Simulation summary

crystal  symmetry  system  functional  remark  result
O vacancy in the vicinity of the a-In2O3/a-HfO2 interface  -  a-HfO2 side, 5.4 Å from interface 1, site with 2 Hf nearest neighbors  r²SCAN  one site in one model; shallow levels aren't counted; a nearby site is lower; a lower state of another sort isn't counted; a lower structure may be missing  most stable charge state over the full E_F range of the a-In2O3 bandgap 2 e
layered hexagonal AlN co-doped with 16.7 cat% Li and 16.7 cat% P, held flat  -  0 GPa, Al32Li8P8N48 quasirandom supercell, single configuration  r²SCAN  not checked against measurements  ΔE vs. wurtzite (B4) 221.2 meV per formula unit
α-cristobalite SiO2(101) with a single-silanol density of 4.9 nm⁻²  -  band of the C-C stretch of CH3 bonded to C (mixed with the symmetric N-C stretch of CH2 bonded to C and N; rock of CH3 bonded to C; the 2nd highest in wavenumber of 3 such; one mode per cell) at the reacting site after the step O-H* + SiMe3(NEt2) → O-SiMe2(NEt2)* + CH4, 1.6 nm² supercell  rev-vdW-DF2  the product may have lower forms  d_avg of the bonds involved in the stretching mode 1.526 Å
unpassivated β-Ga2O3 (010) surface  -  etch step PF3(g) → F (on 2 Ga) + PF2 (on 1 Ga and 1 O), with the surface's Ga-O parted (PF3 breaking its P-F bond), 1.37 nm² supercell  r²SCAN+rVV10  the surface is metastable, as it has a lower form  highest occupied orbital energy of the initial slab on the absolute vacuum scale -6.44 eV; slab conduction band minimum (CBM) including surface states, relative to vacuum, before reaction -4.57 eV; outward supercell dipole with surface-bound products minus that of the starting surface 0.06 e Å
protolysis reaction HfCl4(g) + (CH3)2NNH2(g) → Hf(CH3N(CH3)NH)Cl3(g) + HCl(g)  -  -  ωB97X-D3(BJ)  -  length of the reacting Hf–Cl bond in the first reactant 2.31 Å; BO_Mayer(Hf–Cl) of the reacting bond in reactant 1 1.17; Hirshfeld stockholder charge of the first reactant's hafnium atom 0.66 e; r(H-N) for the reacting bond of reactant 2 1.01 Å; Mayer bond order in reactant 2 of the H–N bond involved in the reaction 0.99
thermal ALD of Ir on Ir(100) from IrF6, then H2  -  doses: 10 Pa for 2 s then 100 Pa for 10 s, with 5 s purges  a mean-field microkinetic model on RPBE//rev-vdW-DF2 (worse than guessing on published processes)  this model missed its lab check; etching; that may be false, as this functional puts deposition too far uphill  net growth per cycle (GPC) of Ir at 200 °C -11 atoms/nm²; net growth per cycle (GPC) of Ir at 300 °C -12 atoms/nm²; net growth per cycle (GPC) of Ir at 400 °C -11 atoms/nm²
InP(001)-2×2:H  -  reaction In(CH3)3(g) + H* → In(CH3)2* + CH4(g) (exchange with a surface group; the molecule's C atom bonds to the surface group's H atom, and the rest of the molecule stays on the surface) at a surface P atom, one hydrogen atom per dimer, 1.39 nm² surface cell  ωB97M-V//r²SCAN+rVV10  not checked against measurements  activation energy with respect to the adsorbed reactant 1.17 eV; apparent activation energy (TS relative to the separated reactants) 0.13 eV; reverse activation energy from the adsorbed products 1.96 eV
interstitial O near the interface of HfO2/SiO2 on Si0.5Ge0.5(001) strained to Si  -  0.8 Å into the amorphous SiO2 from interface 1, the upper (001) face of Si0.5Ge0.5 against SiO2, bonded to 2 Si at charge 0, bonded to 2 Si at charge -2  HSE  one site in one model; its rebonding leaves an atom further out short of a bond  net magnetic moment (spin only) in charge state -1 1 μ_B; shortest bond distance from the O atom, to a neighbouring Si, charge state -1 1.652 Å; IAO charge of the O atom, charge state -1 -0.93 e; Hirshfeld spin on the main spin-bearing atom, Ge, q = -1 0.24 μ_B
reaction Ti(HN(CH3)2)(N(CH3)2)2CpN* → Ti(N(CH3)2)2CpN* + HN(CH3)2* on N/Ti-terminated TiN(100)  -  -  rev-vdW-DF2  this method missed its lab check; only an estimate, as no saddle converged  reaction barrier measured from the adsorbed reactant 0.27 eV
bare C54-TiSi2(001)  -  surface Ti atom (bonded to H and 8 Si, and to C of the adsorbate; level with the adsorbate-free surface's top heavy atom) beside intact adsorbed dicobalt hexacarbonyl tert-butylacetylene, coverage 0.64 per nm²  r²SCAN ΔSCF on r²SCAN+rVV10 geometries  its lab check passed, but had no case like this; the thin slab distorts; the surface is metastable, as it has a lower form; partly dissociated, with a bond stretched by over 18%  Ti 2p3/2 chemical shift referenced to the substrate's own Ti 2p3/2 line 0.40 eV; initial-state term of ΔE_B(Ti 2p3/2) relative to the substrate line 0.53 eV; Ti 2p3/2 final-state shift vs. the substrate line -0.13 eV
perovskite CaTiO3 with 2 In for Ti and 1 O vacancy in 8 formula units  -  lowest arrangement found, stress-free, space group P1, pseudocubic axes a ≤ b ≤ c, single domain at 0 K and fixed strain  DFT-LDA  the same calculation in r2SCAN+rVV10 missed its lab check; the cell is polar, so this may be a frozen ferroelectric's response; r2SCAN+rVV10 overestimates undoped CaTiO3's permittivity  effective k value along a over ±1 MV/cm 67.0; P_ind at 1 MV/cm along the less polarizable of +a and −a 4.68 μC/cm²; ESD at 1 MV/cm along a (stiffer bias polarity) 2.18 J/cm³; induced dipole moment per unit volume along a at 1 MV/cm (softer bias polarity) 7.01 μC/cm²; energy storage density (ESD) at 1 MV/cm in the softer of the ±a directions 3.62 J/cm³
SiHCl3* → SiCl3* + H* step on Ni/Si-terminated NiSi(111) carrying 1.3 preadsorbed N,N'-diisopropylacetamidinate (iPr-amd) ligands per nm²  -  1.54 nm² cell, iPr-amd: N,N'-diisopropylacetamidinate  harmonic transition-state theory on rev-vdW-DF2  this method missed its lab check on clean surfaces' barriers; the layer rearranges into a higher form than its reference, and a lower one may exist; may be too fast, as any rise to the separated fragments isn't counted  log10 of the forward rate constant in s⁻¹ at 200 °C 6.6; log10 of the forward rate constant in s⁻¹ at 300 °C 7.5; log10 of the forward rate constant in s⁻¹ at 400 °C 8.2; log10 γ (reaction probability per gas-phase collision with the surface, no blocking by the layer, 300 °C) -4.7
surface reaction BH3_ads → BH2_ads + H_ads on Rh(111) with 11.9 × 10¹⁴ cm⁻² of preadsorbed F  -  1.01 nm² surface supercell  harmonic transition-state theory on optB88-vdW//rev-vdW-DF2  the same calculation in rev-vdW-DF2 missed its lab check on clean surfaces' barriers; any barrier to entering the layer is left out  log10 γ (reaction probability per gas-phase collision with the surface, no blocking by the layer, 300 °C) 0.0
a-InGaZnO (In:Ga:Zn = 10:1:1)  -  O atom (bonded to 2 In and 1 Ga; 2.61 Å from the defect) at interstitial H (charge -1; as H on metal; nearest metals In at 1.8 Å, Zn at 2.2 Å, In at 2.8 Å, In at 3.2 Å and In at 3.2 Å)  HSE06 on r²SCAN geometries  such values missed their lab check; a learned potential made the glass; usually not the lowest form at this charge; includes a lasting rearrangement of the glass  ¹⁷O QCC (C_Q) 5.27 MHz
beta-trisilicon tetranitride  P63/m, no. 176  O dopant on a N site next to a vacancy on the N sublattice, on N bonded to 3 Si at 1.73 Å on average and N bonded to 3 Si at 1.74 Å on average, magnetization 0 μB per cell at charge +2 and 1 μB per cell at charge +1, not the lowest-energy form at charge +1  HSE  one charge is never the lowest (negative U); the pair isn't bound at some charges  configuration coordinate displacement ΔQ for the +2/+1 transition 1.87 amu^½ Å; max. atomic displacement, +2/+1 0.17 Å
Zn_Ni defect at the Σ9 (221)[1-10] symmetric tilt GB in CsCl-type NiAl  -  1.35 solutes per nm² of boundary  r²SCAN + Landauer transport  this method missed its lab check on pure metals' clean boundaries; a lower structure may exist; may not be converged  additional specific resistance due to the solute -0.060 fΩ m²; area-specific resistance 1.05 fΩ m²; mean electron reflection probability 52.6 %; ballistic Landauer conductance per unit area 0.5016 ×10¹⁵ S/m²